Simulation summary

HfAlC (P$\bar{3}$) by DFT (r2SCAN) => density 8.45 g/cm³, energy above competing phases 55 meV/atom, cohesive energy 6.54 eV/atom, states at Fermi level 0.12 per eV per atom